DFT results

Formula & System & Functional & Remark & Activation barrier with respect to the separately adsorbed reactants [eV] \\
\hline
the reaction Ru(hfac)2* + O* → Ru(hfac)* + CF3C(O)2CHC(CF3)O* on Ru(0001) & hfac: hexafluoroacetylacetonate & rev-vdW-DF2 & this method missed its lab check; close to its periodic image, so may depend on the cell's size; only an estimate, as no saddle converged & 3.25 \\